{"compound": "Ta5Si3", "space_group": "No. 69", "system": "Sn on the Si site (SnSi) (site 1 of 3), 1 of 12 replaced", "method": "MS-PBEl", "remark": "doubtful: it includes the strain energy of another functional's geometry", "substitution energy [eV]": 1.36}
{"compound": "lautite (CuAsS)", "system": "Br on the S site (BrS), 1 of 8 replaced", "method": "PBEsol", "substitution energy [eV]": 0.76}
{"compound": "In3BAs2Sb2", "space_group": "P1", "system": "Ge substituting for In (site 1 of 3), 1 in 12", "method": "PBEsol", "remark": "doubtful", "substitution energy [eV]": 0.89}
{"compound": "Sn2Co", "space_group": "No. 140", "system": "Zr on the Co site (ZrCo), 1 of 8 replaced", "method": "r2SCAN", "substitution energy [eV]": -0.38}
{"compound": "ZnCu3Au4", "space_group": "No. 12", "system": "Ni on the Cu site (NiCu) (next to 8 Au and 4 Zn), 1 of 12 replaced", "method": "PET-OMat-S (machine-learned potential)", "substitution energy [eV]": 0.15}
{"compound": "YB4", "space_group": "P4/mbm", "system": "Sc substituting for Y, 1 in 8", "method": "r2SCAN", "substitution energy [eV]": 0.73}
{"compound": "ZnCdSi2P4", "space_group": "No. 82", "system": "Au on the Cd site (AuCd), 1 of 5 replaced", "method": "HSE06", "substitution energy [eV]": 1.14}
{"compound": "Rh4SiP", "space_group": "No. 166", "system": "S on the P site (SP), 1 of 4 replaced", "method": "r²SCAN+D3(BJ)-ATM", "remark": "doubtful", "substitution energy [eV]": 1.15}